Computed values

At the r2SCAN meta-GGA level, Ni2Pd4AgAu3 (space group C2/m) shows a bulk modulus of 158 GPa.